Computed values

HISS gives the Al-O pair (Al_Zn–Oᵢ) in IGZO (No. 10) (cation-ordered structure, total magnetic moment 1 μB for q = 0 and 0 μB for q = -1) (remark: one charge is never the lowest (negative U); such values missed their lab check) a Franck–Condon shift dFC in charge state 0, from the geometry of charge state -1 of 1.53 eV, a HR factor, q = 0, starting at the q = -1 geometry of 47, an effective vibrational energy ħΩ of the charge 0 state along the 0/-1 configuration coordinate of 30 meV, a Franck–Condon shift dFC in charge state -1, from the geometry of charge state 0 of 2.07 eV, a HR factor, q = -1, starting at the q = 0 geometry of 59 and an effective vibrational energy ħΩ of the charge -1 state along the 0/-1 configuration coordinate of 33 meV.
DFT-HSE06 predicts that interstitial H in 2H-WS2 (P63/mmc) (net spin 0 μB at charge +1 and 1 μB at charge 0, in a metastable form at charge +1) (remark: from an extrapolated curve; such values missed their lab check) has a Franck–Condon shift dFC in charge state 0, from the geometry of charge state +1 of 0.72 eV.
HISS gives the C-vacancy pair (C_Si–Va_Si) in 4H-silicon carbide (No. 186) (hexagonal and quasi-cubic Si sites, net spin 0 μB at charge 0 and 1 μB at charge -1, metastable configuration at charge -1) (remark: the spin is unsure; may be a broken-symmetry spin state; such values missed their lab check) a Franck–Condon shift dFC in charge state 0, from the geometry of charge state -1 of 0.44 eV, a HR factor, q = 0, starting at the q = -1 geometry of 6.8, an effective vibrational energy ħΩ of the charge 0 state along the 0/-1 configuration coordinate of 59 meV, a Franck–Condon shift dFC in charge state -1, from the geometry of charge state 0 of 0.40 eV, a HR factor, q = -1, starting at the q = 0 geometry of 6.1 and an effective vibrational energy ħΩ of the charge -1 state along the 0/-1 configuration coordinate of 57 meV.
DD-r2SCAN gives Re on In's site in bixbyite In2O3 (Ia-3) (on the In site with 6 O neighbours at a mean 2.18 Å, net spin 2 μB at charge +2 and 3 μB at charge +1, in a metastable form at charge +2) (remark: such values missed their lab check) a Franck–Condon shift dFC in charge state +2, from the geometry of charge state +1 of 0.96 eV, a HR factor, q = +2, starting at the q = +1 geometry of 18, an effective vibrational energy ħΩ of the charge +2 state along the +2/+1 configuration coordinate of 49 meV, a Franck–Condon shift dFC in charge state +1, from the geometry of charge state +2 of 1.00 eV, a HR factor, q = +1, starting at the q = +2 geometry of 20 and an effective vibrational energy ħΩ of the charge +1 state along the +2/+1 configuration coordinate of 47 meV.
DFT-HSE06 predicts that Cr on C's site in C (Fd-3m) (net spin 2 μB at charge 0 and 1 μB at charge -1) (remark: such values missed their lab check) has a Franck–Condon shift dFC in charge state 0, from the geometry of charge state -1 of 0.03 eV, a HR factor, q = 0, starting at the q = -1 geometry of 0.32, an effective vibrational energy ħΩ of the charge 0 state along the 0/-1 configuration coordinate of 88 meV, a Franck–Condon shift dFC in charge state -1, from the geometry of charge state 0 of 0.03 eV, a HR factor, q = -1, starting at the q = 0 geometry of 0.32 and an effective vibrational energy ħΩ of the charge -1 state along the 0/-1 configuration coordinate of 88 meV.
DD-r2SCAN predicts that a Bi dopant on a Hf site in hafnon (hafnium silicate) (N↑ − N↓ equivalent to 0 μB at q = +1 and 1 μB at q = 0) (remark: such values missed their lab check) has a Franck–Condon shift dFC in charge state +1, from the geometry of charge state 0 of 1.08 eV, a HR factor, q = +1, starting at the q = 0 geometry of 18, an effective vibrational energy ħΩ of the charge +1 state along the +1/0 configuration coordinate of 54 meV, a Franck–Condon shift dFC in charge state 0, from the geometry of charge state +1 of 1.20 eV, a HR factor, q = 0, starting at the q = +1 geometry of 20 and an effective vibrational energy ħΩ of the charge 0 state along the +1/0 configuration coordinate of 54 meV.
DFT-r2SCAN predicts that a Se dopant on a N site in aluminum nitride (N↑ − N↓ equivalent to 0 μB at q = +1 and 1 μB at q = 0) (remark: such values missed their lab check) has a Franck–Condon shift dFC in charge state +1, from the geometry of charge state 0 of 1.36 eV, a HR factor, q = +1, starting at the q = 0 geometry of 26, an effective vibrational energy ħΩ of the charge +1 state along the +1/0 configuration coordinate of 48 meV, an effective vibrational energy ħΩ of the charge 0 state along the +1/0 configuration coordinate of 49 meV and a spectral width of the emission at T = 0 K (h⁺ capture, initial q = 0) of 0.66 eV.
DFT-HSE06 gives the P-vacancy pair (P_N–Va_N) in gallium nitride (net magnetization 0 μB (q = +1), 1 μB (q = 0), metastable geometry for q = +1) (remark: such values missed their lab check) a Franck–Condon shift dFC in charge state +1, from the geometry of charge state 0 of 0.77 eV, a HR factor, q = +1, starting at the q = 0 geometry of 28, an effective vibrational energy ħΩ of the charge +1 state along the +1/0 configuration coordinate of 24 meV, a Franck–Condon shift dFC in charge state 0, from the geometry of charge state +1 of 0.73 eV, a HR factor, q = 0, starting at the q = +1 geometry of 25 and an effective vibrational energy ħΩ of the charge 0 state along the +1/0 configuration coordinate of 25 meV.
DFT-HSE06 gives Cu on Al's site in rhombohedral LaAlO3 (R-3c) (net spin 0 μB at charge +2 and 1 μB at charge +1) (remark: the spin is unsure; a lower electronic state was found; such values missed their lab check) a Franck–Condon shift dFC in charge state +2, from the geometry of charge state +1 of 0.71 eV, a HR factor, q = +2, starting at the q = +1 geometry of 16, an effective vibrational energy ħΩ of the charge +2 state along the +2/+1 configuration coordinate of 33 meV, a Franck–Condon shift dFC in charge state +1, from the geometry of charge state +2 of 0.85 eV, a HR factor, q = +1, starting at the q = +2 geometry of 19 and an effective vibrational energy ħΩ of the charge +1 state along the +2/+1 configuration coordinate of 36 meV.
DFT-r2SCAN gives a Ru interstitial in gallium arsenide (N↑ − N↓ equivalent to 1 μB at q = +1 and 2 μB at q = 0) (remark: such values missed their lab check) a Franck–Condon shift dFC in charge state +1, from the geometry of charge state 0 of 0.15 eV, a HR factor, q = +1, starting at the q = 0 geometry of 11, an effective vibrational energy ħΩ of the charge +1 state along the +1/0 configuration coordinate of 12 meV, a Franck–Condon shift dFC in charge state 0, from the geometry of charge state +1 of 0.15 eV, a HR factor, q = 0, starting at the q = +1 geometry of 12 and an effective vibrational energy ħΩ of the charge 0 state along the +1/0 configuration coordinate of 12 meV.
HISS predicts that the P-Sb pair (P_Ge–Sb_Ge) in germanium (N↑ − N↓ equivalent to 1 μB at q = +1 and 0 μB at q = 0) (remark: one charge is never the lowest (negative U); it has rearranged away from the named sites; the pair isn't bound at some charges; such values missed their lab check) has a Franck–Condon shift dFC in charge state +1, from the geometry of charge state 0 of 0.78 eV.
DFT-HSE06 gives S on O's site next to Zr on Si's site in α-quartz SiO2 (P3221) (net spin 0 μB at charge +2 and 1 μB at charge +1, in a metastable form at charge +1) (remark: it has rearranged away from the named sites; a lower electronic state was found; such values missed their lab check) a Franck–Condon shift dFC in charge state +2, from the geometry of charge state +1 of 2.79 eV and a Franck–Condon shift dFC in charge state +1, from the geometry of charge state +2 of 3.61 eV.
HISS gives the Zn-Cu pair (Zn_Si–Cuᵢ) in silicon (N↑ − N↓ equivalent to 1 μB at q = 0 and 0 μB at q = -1) (remark: such values missed their lab check) a Franck–Condon shift dFC in charge state 0, from the geometry of charge state -1 of 0.14 eV, a HR factor, q = 0, starting at the q = -1 geometry of 7.5, an effective vibrational energy ħΩ of the charge 0 state along the 0/-1 configuration coordinate of 19 meV, a Franck–Condon shift dFC in charge state -1, from the geometry of charge state 0 of 0.17 eV, a HR factor, q = -1, starting at the q = 0 geometry of 7.1 and an effective vibrational energy ħΩ of the charge -1 state along the 0/-1 configuration coordinate of 23 meV.
DFT-r2SCAN gives a Mo dopant on a Ge site in rutile germanium dioxide (N↑ − N↓ equivalent to 1 μB at q = +1 and 2 μB at q = 0) (remark: such values missed their lab check) a Franck–Condon shift dFC in charge state +1, from the geometry of charge state 0 of 0.77 eV, a HR factor, q = +1, starting at the q = 0 geometry of 9.5, an effective vibrational energy ħΩ of the charge +1 state along the +1/0 configuration coordinate of 76 meV, a Franck–Condon shift dFC in charge state 0, from the geometry of charge state +1 of 0.78 eV, a HR factor, q = 0, starting at the q = +1 geometry of 9.6 and an effective vibrational energy ħΩ of the charge 0 state along the +1/0 configuration coordinate of 76 meV.
DFT-HSE06 predicts that a Ru dopant on a Zn site in zinc oxide (net magnetization 4 μB (q = +2), 5 μB (q = +1), metastable geometry for q = +2) (remark: a lower electronic state was found; from an extrapolated curve; such values missed their lab check) has a Franck–Condon shift dFC in charge state +1, from the geometry of charge state +2 of 2.06 eV.
DD-r2SCAN gives a Fe interstitial in alpha-alumina (No. 167) (N↑ − N↓ equivalent to 1 μB at q = -1 and 2 μB at q = -2) (remark: one charge is never the lowest (negative U); the spin is unsure; a lower electronic state was found; from an extrapolated curve; such values missed their lab check) a Franck–Condon shift dFC in charge state -2, from the geometry of charge state -1 of 2.78 eV.
DFT-HSE06 predicts that a vacant S site in cubic zinc sulfide (N↑ − N↓ equivalent to 1 μB at q = -1 and 0 μB at q = -2) (remark: such values missed their lab check) has a Franck–Condon shift dFC in charge state -1, from the geometry of charge state -2 of 0.56 eV, a HR factor, q = -1, starting at the q = -2 geometry of 30, an effective vibrational energy ħΩ of the charge -1 state along the -1/-2 configuration coordinate of 17 meV, a Franck–Condon shift dFC in charge state -2, from the geometry of charge state -1 of 0.59 eV, a HR factor, q = -2, starting at the q = -1 geometry of 27 and an effective vibrational energy ħΩ of the charge -2 state along the -1/-2 configuration coordinate of 20 meV.
DD-RSH-CAM predicts that a Pd interstitial in arsenic triselenide (No. 12) (remark: a lower state may be missing; a charge may not be stable; unreliable, as a larger cell changes the relaxation energy greatly; this method missed its lab check on levels) has a Franck–Condon relaxation energy on electron trapping by the +1 charge state of 0.52 eV.
DFT-HSE06 gives Si on Hf's site next to a vacancy of O in monoclinic HfO2 (P21/c) (on the O site with 3 Hf neighbours at a mean 2.08 Å, net spin 0 μB at charge -2 and 1 μB at charge -3, in a metastable form at charge -3) (remark: it has rearranged away from the named sites; one charge is never the lowest (negative U); such values missed their lab check) a Franck–Condon shift dFC in charge state -2, from the geometry of charge state -3 of 1.09 eV, a HR factor, q = -2, starting at the q = -3 geometry of 45, an effective vibrational energy ħΩ of the charge -2 state along the -2/-3 configuration coordinate of 20 meV and an effective vibrational energy ħΩ of the charge -3 state along the -2/-3 configuration coordinate of 19 meV.
DFT-r2SCAN gives P on Si's site next to a vacancy of Si in zinc-blende SiGe (F-43m) (an ordered alloy, net spin 2 μB at charge -1 and 1 μB at charge -2) (remark: the same atoms are lower as another defect; the spin is unsure; such values missed their lab check) a Franck–Condon shift dFC in charge state -1, from the geometry of charge state -2 of 0.13 eV, a HR factor, q = -1, starting at the q = -2 geometry of 11, an effective vibrational energy ħΩ of the charge -1 state along the -1/-2 configuration coordinate of 12 meV, a Franck–Condon shift dFC in charge state -2, from the geometry of charge state -1 of 0.11 eV, a HR factor, q = -2, starting at the q = -1 geometry of 9.8 and an effective vibrational energy ħΩ of the charge -2 state along the -1/-2 configuration coordinate of 11 meV.
DD-r2SCAN predicts that an Ag dopant on a Ti site in tetragonal strontium titanate (No. 140) (N↑ − N↓ equivalent to 0 μB at q = +1 and 1 μB at q = 0) (remark: the same atoms are lower as another defect; one charge is never the lowest (negative U); depends on the cell's size; may include a distortion of the host itself; such values missed their lab check) has a Franck–Condon shift dFC in charge state +1, from the geometry of charge state 0 of 0.99 eV, a HR factor, q = +1, starting at the q = 0 geometry of 20, an effective vibrational energy ħΩ of the charge +1 state along the +1/0 configuration coordinate of 41 meV, a Franck–Condon shift dFC in charge state 0, from the geometry of charge state +1 of 1.13 eV, a HR factor, q = 0, starting at the q = +1 geometry of 22 and an effective vibrational energy ħΩ of the charge 0 state along the +1/0 configuration coordinate of 44 meV.
HISS predicts that the Mg-Si pair (Mg_Si–Si_N) in β-silicon nitride (3-coordinate N site, mean N–Si bond length 1.73 Å, spin-only moments 1 μB (charge 0) and 0 μB (charge -1), charge 0 in a higher-lying local minimum) (remark: it has rearranged away from the named sites; such values missed their lab check) has a Franck–Condon shift dFC in charge state 0, from the geometry of charge state -1 of 1.10 eV, a HR factor, q = 0, starting at the q = -1 geometry of 29, an effective vibrational energy ħΩ of the charge 0 state along the 0/-1 configuration coordinate of 32 meV, a Franck–Condon shift dFC in charge state -1, from the geometry of charge state 0 of 1.10 eV, a HR factor, q = -1, starting at the q = 0 geometry of 27 and an effective vibrational energy ħΩ of the charge -1 state along the 0/-1 configuration coordinate of 36 meV.
DFT-HSE06 predicts that vanadium (V, which isn't a vacancy) on Mg's site in MgO (Fm-3m) (net spin 2 μB at charge +1 and 3 μB at charge 0) (remark: such values missed their lab check) has a Franck–Condon shift dFC in charge state +1, from the geometry of charge state 0 of 1.27 eV, a HR factor, q = +1, starting at the q = 0 geometry of 15, an effective vibrational energy ħΩ of the charge +1 state along the +1/0 configuration coordinate of 79 meV, a Franck–Condon shift dFC in charge state 0, from the geometry of charge state +1 of 1.29 eV, a HR factor, q = 0, starting at the q = +1 geometry of 16 and an effective vibrational energy ħΩ of the charge 0 state along the +1/0 configuration coordinate of 78 meV.
DFT-r2SCAN predicts that a H interstitial in 2H-tungsten diselenide (N↑ − N↓ equivalent to 0 μB at q = +1 and 1 μB at q = 0) (remark: such values missed their lab check) has a Franck–Condon shift dFC in charge state +1, from the geometry of charge state 0 of 0.16 eV, a HR factor, q = +1, starting at the q = 0 geometry of 9.5, an effective vibrational energy ħΩ of the charge +1 state along the +1/0 configuration coordinate of 16 meV, an effective vibrational energy ħΩ of the charge 0 state along the +1/0 configuration coordinate of 8 meV and a spectral width of the emission at T = 0 K (h⁺ capture, initial q = 0) of 0.15 eV.
DFT-HSE06 predicts that the Ga self-interstitial in gallium phosphide (net magnetization 1 μB (q = +2), 0 μB (q = +1), metastable geometry for q = +1) (remark: such values missed their lab check) has a Franck–Condon shift dFC in charge state +2, from the geometry of charge state +1 of 0.12 eV, a HR factor, q = +2, starting at the q = +1 geometry of 3.5, an effective vibrational energy ħΩ of the charge +2 state along the +2/+1 configuration coordinate of 33 meV, a Franck–Condon shift dFC in charge state +1, from the geometry of charge state +2 of 0.11 eV, a HR factor, q = +1, starting at the q = +2 geometry of 3.3 and an effective vibrational energy ħΩ of the charge +1 state along the +2/+1 configuration coordinate of 33 meV.
DFT-HSE06 predicts that a Mn dopant on a Si site in sinoite (disilicon dinitride oxide) (N↑ − N↓ equivalent to 2 μB at q = +1 and 3 μB at q = 0) (remark: such values missed their lab check) has a Franck–Condon shift dFC in charge state +1, from the geometry of charge state 0 of 0.95 eV, a HR factor, q = +1, starting at the q = 0 geometry of 17, an effective vibrational energy ħΩ of the charge +1 state along the +1/0 configuration coordinate of 46 meV, a Franck–Condon shift dFC in charge state 0, from the geometry of charge state +1 of 1.02 eV, a HR factor, q = 0, starting at the q = +1 geometry of 18 and an effective vibrational energy ħΩ of the charge 0 state along the +1/0 configuration coordinate of 47 meV.
DFT-r2SCAN predicts that a vacant O site in cubic scandium oxide (No. 206) (N↑ − N↓ equivalent to 1 μB at q = +1 and 0 μB at q = 0) (remark: such values missed their lab check) has a Franck–Condon shift dFC in charge state +1, from the geometry of charge state 0 of 0.80 eV, a HR factor, q = +1, starting at the q = 0 geometry of 14, an effective vibrational energy ħΩ of the charge +1 state along the +1/0 configuration coordinate of 47 meV, a Franck–Condon shift dFC in charge state 0, from the geometry of charge state +1 of 0.75 eV, a HR factor, q = 0, starting at the q = +1 geometry of 13 and an effective vibrational energy ħΩ of the charge 0 state along the +1/0 configuration coordinate of 45 meV.
r2SCAN+rVV10 with HSE06 band edges gives Ag on As's site in alpha-As2Te3 (C2/m) (on the 4i site with 6 Te neighbours at a mean 2.87 Å) (remark: unreliable, as a larger cell changes the relaxation energy greatly; this method missed its lab check on levels) a structural relaxation energy after a defect of charge -2 captures a hole of 0.06 eV.
DD-r2SCAN predicts that a Nb dopant on an In site in indium phosphide (N↑ − N↓ equivalent to 0 μB at q = +2 and 1 μB at q = +1) (remark: such values missed their lab check) has a Franck–Condon shift dFC in charge state +2, from the geometry of charge state +1 of 0.16 eV, a HR factor, q = +2, starting at the q = +1 geometry of 6.5, an effective vibrational energy ħΩ of the charge +2 state along the +2/+1 configuration coordinate of 23 meV, a Franck–Condon shift dFC in charge state +1, from the geometry of charge state +2 of 0.16 eV, a HR factor, q = +1, starting at the q = +2 geometry of 6.4 and an effective vibrational energy ħΩ of the charge +1 state along the +2/+1 configuration coordinate of 23 meV.
DD-r2SCAN predicts that a N dopant on an O site in HZO (No. 7) (on the O sublattice with 2 Hf and 2 Zr neighbours, average bond length 2.19 Å, total magnetization 1 μB for q = +6 and 0 μB for q = +5) (remark: it has rearranged away from the named sites; one charge is never the lowest (negative U); an unsure charge correction; a lower structure may be missing; such values missed their lab check) has a Franck–Condon shift dFC in charge state +6, from the geometry of charge state +5 of 1.14 eV, a HR factor, q = +6, starting at the q = +5 geometry of 37, an effective vibrational energy ħΩ of the charge +6 state along the +6/+5 configuration coordinate of 25 meV, a Franck–Condon shift dFC in charge state +5, from the geometry of charge state +6 of 1.37 eV, a HR factor, q = +5, starting at the q = +6 geometry of 43 and an effective vibrational energy ħΩ of the charge +5 state along the +6/+5 configuration coordinate of 27 meV.
DFT-HSE06 gives Au on Ga's site in β-Ga2O3 (C2/m) (on the Ga site with 6 O neighbours at a mean 2.00 Å, net spin 1 μB at charge +1 and 0 μB at charge 0) (remark: such values missed their lab check) a Franck–Condon shift dFC in charge state +1, from the geometry of charge state 0 of 1.10 eV, a HR factor, q = +1, starting at the q = 0 geometry of 25, an effective vibrational energy ħΩ of the charge +1 state along the +1/0 configuration coordinate of 38 meV, a Franck–Condon shift dFC in charge state 0, from the geometry of charge state +1 of 1.22 eV, a HR factor, q = 0, starting at the q = +1 geometry of 31 and an effective vibrational energy ħΩ of the charge 0 state along the +1/0 configuration coordinate of 34 meV.
r2SCAN with HSE06 band edges predicts that a Pt interstitial in cubic boron arsenide (No. 216) (remark: a lower state may be missing; unreliable, as a larger cell changes the relaxation energy greatly) has a Franck–Condon relaxation energy on electron trapping by the +1 charge state of 0.30 eV and a mean phonon energy of the q → q − 1 electron-capture transition with q = +1 of 33 meV.